At the DFT (r2SCAN) level, silica (Ia-3d) (ε_biax = -0.75% in the (111) plane) shows an energy relative to the unstrained cell of 0.630 meV/atom and a mean in-plane stress, positive in tension of -0.735 GPa.

At the DFT (r2SCAN) level, Ag4SnSiS2Te4 (Cm) (+3.6% uniaxial strain along [010], other dimensions held) shows an energy relative to the unstrained cell of 5.997 meV/atom and a uniaxial stress, positive in tension of 1.847 GPa.

According to CHGNet 0.3.0 (machine-learned potential), Mn₃CoFe₂ (P2/m) (ε_biax = -1% in the (010) plane) has an energy relative to the unstrained cell of 1.912 meV/atom and a mean in-plane stress, positive in tension of -2.827 GPa.

According to PET-OMat-S+D3(BJ) (machine-learned potential), KRbBrI (P4/mmm) (ε_biax = +0.8% in the (110) plane) has an energy relative to the unstrained cell of 0.593 meV/atom and a mean in-plane stress, positive in tension of 0.269 GPa.

According to DFT (PBEsol), Y₄Ba₃O₉ (R3) (ε_biax = +2% in the (10-10) plane) has an energy relative to the unstrained cell of 7.532 meV/atom and a mean in-plane stress, positive in tension of 3.759 GPa.

According to PET-OMat-S (machine-learned potential), Sc4CoAg3 (P4/mmm) (+1.2% uniaxial strain along [001]) has an energy relative to the unstrained cell of 0.441 meV/atom and a uniaxial stress, positive in tension of 0.593 GPa.

At the PET-MAD-S 1.6 (machine-learned potential) level, RaAs2O6 (P-31m) (+2.4% uniaxial strain along [1-100], other dimensions held) shows an energy relative to the unstrained cell of 5.491 meV/atom and a uniaxial stress, positive in tension of 5.154 GPa.

At the PET-OMat-S (machine-learned potential) level, Fe₉Hf₂Sc (R-3m) (uniaxial [0001] strain of -1.5%) shows an energy relative to the unstrained cell of 1.969 meV/atom and a uniaxial stress, positive in tension of -3.128 GPa.